DFT results

compound, space group, method, η of the EFG at Ca, Ca quadrupolar coupling magnitude [MHz], frequency of the uppermost Ca NQR line [MHz], Vzz at the Br nucleus [×10²¹ V/m²], η of the EFG at Br, Br quadrupolar coupling magnitude [MHz]
ordered Rb₀.₂₅Na₀.₇₅CaBr₃, Im-3, r2SCAN+rVV10, 0.00, 0.0083, 0.0018, 6.95, 0.66, 51.9